Simulation summary

| crystal | case | functional | remark | isotropic component of the ¹⁷⁷Hf hyperfine tensor [MHz] | ¹⁷⁷Hf dipolar HFC A_dip (A∥ = A_iso + 2A_dip) [MHz] |
|---|---|---|---|---|---|
| m-hafnium oxide | substitutional rhodium impurity at the hafnium site, charge 0, spin 1/2, about C1 symmetry, nucleus: Hf with 7 O at 2.04 to 2.22 Å, 3.17 Å from the atom with the most spin | HSE06 | hardly checked against measurements for such a metal; the isotropic part lacks core polarization | 14.4 | 1.04 |